Computed values

Co3Pd [Pmmm], (110) surface, 8.3 Å film
functional: PBEsol
magnetic moment: 1.42 μ_B/atom